AgCuAl2O4 (P-6m2), -0.5% biaxial strain in the (0001) plane | PET-OMAD-S (machine-learned potential) | directionally averaged lattice thermal conductivity κL at room temperature 34.95 W/m-K | κL perpendicular to c at room temperature 41.09 W/m-K | lattice thermal conductivity κL along c at room temperature 22.68 W/m-K | mean κ_lat of the monoisotopic crystal at room temperature 35.36 W/m-K
geikielite (TiMgO3) (R-3, rhombohedral), -1.5% [0001] uniaxial strain | PET-MAD-S 1.6 (machine-learned potential) | directionally averaged lattice thermal conductivity κL at room temperature 12.92 W/m-K | κL perpendicular to c at room temperature 13.00 W/m-K | lattice thermal conductivity κL along c at room temperature 12.77 W/m-K | mean κ_lat of the monoisotopic crystal at room temperature 13.07 W/m-K [measured: unstrained TiMgO3 (R-3): thermal conductivity 7.53 W/(m K) (commercial dielectric ceramic grade), thermal conductivity 6.7 W/(m K) (ceramic, 298 K, 1.7% porosity)]
FeSi-type RuGe, +2.25% isotropic strain within the (111) plane | PET-OMat-S (machine-learned potential) | directionally averaged lattice thermal conductivity κL at room temperature 3.932 W/m-K | κL perpendicular to c at room temperature 3.826 W/m-K | lattice thermal conductivity κL along c at room temperature 4.144 W/m-K | mean κ_lat of the monoisotopic crystal at room temperature 3.992 W/m-K
cubic AlP | PET-OMat-S (machine-learned potential) | directionally averaged lattice thermal conductivity κL at room temperature 91.59 W/m-K | mean κ_lat of the monoisotopic crystal at room temperature 91.59 W/m-K [measured: thermal conductivity 0.9 W/(cm K) (zincblende)]